[Stillinger-Weber (force field)] Cd4HgTe5 (I-4): bulk modulus = 43 GPa
[MACE-MPA-0 (machine-learned potential)] Sr2TiRuO6 (I4/m): elastic constant C11 = 236.1 GPa, elastic constant C12 = 107.1 GPa, elastic constant C13 = 117.5 GPa, elastic constant C33 = 257.6 GPa, elastic constant C44 = -150.1 GPa